DFT results

monoclinic W3GeSi5 (Cm), (010) biaxial strain, ε∥ = -3%, ε⊥ = 0 | PET-OMat-S (machine-learned potential) | energy relative to the unstrained cell: 47.18 meV/atom | mean in-plane stress, positive in tension: -19.78 GPa